Computed values

r2SCAN+rVV10 gives polar o-ZrO₂ with 18.8% of the cations replaced by Ho and 4.69% of the O sites left vacant as compensation (cell and ions relaxed to zero stress, single Zr₂₆Ho₆O₆₁ SQS cell) (remark: the polar phase is strongly distorted; a more distorted form of the stress-free polar phase is lower) a mean Bader charge of Ho of 2.19 e, a mean Bader charge of Zr of 2.68 e and a mean Bader charge of O of -1.36 e.